DFT results

CCSD(T)//ωB97X-D3(BJ) predicts that the gas-phase dissociative electron attachment e⁻ + SiEtCl → SiCl⁻ + C2H5 (remark: not checked against measurements) has a thermochemical onset at 0 K of 1.73 eV. r2SCAN on r2SCAN+rVV10 geometries predicts that a freestanding HfO2 membrane with (111) faces and 5 cation layers, derived from the polar oIII polymorph (Pca2_1) (polar axis [001], adsorbed species: OH⁻ (positive face) and H⁺ (negative face), 1 each per 45 Å²) (remark: not checked against measurements; sensitive to the arrangement of H) has a vacuum level difference between the polar faces (positive minus negative) of 0.48 eV. PBE0-D3(BJ)//ωB97X-D3(BJ) gives the gas-phase dissociation SiCl3(OMe) → SiCl3 + OCH3 (remark: not checked against measurements) a bond dissociation energy at 0 K of 4.71 eV. transition-state theory on optB88-vdW//r2SCAN+rVV10 (no better than guessing on published processes) gives the initial uptake of dichlorobis(cyclopentadienyl)hafnium after the inhibitor bis(dimethylamino)dimethylsilane (100 Pa; a full layer wherever it stays) on Cu(111) (clean) vs. a-SiO2 (4.1 OH nm⁻²) (precursor pressure at the surface 10 Pa) (remark: r2SCAN+rVV10 missed its lab check on sticking probabilities; first steps on ideal surfaces, not a film's selectivity; one patch of a glass that a learned potential made; the limits are for a further step that takes 1 s or no time; the reference surface relaxed to a lower form; the slab has a lower form; this approach missed its lab check on selectivity; uptake on Cu(111) may be too high; uptake on SiO2 may be too high) a lower bound on the base-10 logarithm of the uptake rate on Cu(111) relative to SiO2 at 150 °C of 6.1, a lower bound on the base-10 logarithm of the uptake rate on Cu(111) relative to SiO2 at 250 °C of 3.0, a lower bound on the base-10 logarithm of the uptake rate on Cu(111) relative to SiO2 at 350 °C of 2.7, an upper limit of log10(R_Cu(111)/R_SiO2) for uptake at 150 °C of 13.3, an upper limit of log10(R_Cu(111)/R_SiO2) for uptake at 250 °C of 11.1 and an upper limit of log10(R_Cu(111)/R_SiO2) for uptake at 350 °C of 9.7.